Computed values

| compound | symmetry | theory | net spin moment [μ_B/atom] |
|---|---|---|---|
| cubic HgV3 | Pm-3n | HISS | 1.50 |
| hexagonal Sn4GaZnCo6 | P6/mmm | AM05 | 0.27 |